Computed values

According to DFT-r2SCAN, Cd2Pb4Se3S3 [P1, No. 1] (at the lattice parameters of Cd2Hg4Se3S3) (remark: doubtful) has a reciprocal of the direction-averaged inverse hole effective mass of 0.671 m0.
According to AK13, Fr2KAlCl6 [Fm-3m] (remark: doubtful) has a reciprocal of the direction-averaged inverse hole effective mass of 5.461 m0.
At the DFT-PBEsol level, ordered GaP0.6As0.4 [C2, No. 5] (biaxially strained by -3% in the (010) plane) shows a reciprocal of the direction-averaged inverse hole effective mass of 0.171 m0, an E_strain of 16.93 meV per atom and a mean biaxial stress (tension positive) of -4.343 GPa.
At the DFT-r2SCAN level, NaAg3HfTe4 [P-43m, No. 215] (+2.4% uniaxial deformation along [001]) shows a reciprocal of the direction-averaged inverse hole effective mass of 0.519 m0, an E_strain of 1.591 meV per atom and a σ (uniaxial, tension positive) of 0.658 GPa.
According to DFT-r2SCAN, HgZn5S5Se [P3m1, No. 156] has a reciprocal of the direction-averaged inverse hole effective mass of 0.527 m0 and a median photon energy hν for optical transitions of 6.306 eV.
At the r2SCAN+D3(BJ) level, bismuth diselenide [C2/m, No. 12] (+1.5% biaxial strain in (001), no Poisson relaxation) shows a reciprocal of the direction-averaged inverse hole effective mass of 0.248 m0, an E_strain of 4.121 meV per atom and a mean biaxial stress (tension positive) of 1.594 GPa.
According to r2SCAN+D3(BJ), tellurium tetraiodide [I41/amd, No. 141] has a reciprocal of the direction-averaged inverse hole effective mass of 1.484 m0.
According to DFT (LDA), BaMgO2 [P4/nmm] (remark: doubtful) has a reciprocal of the direction-averaged inverse hole effective mass of 1.359 m0.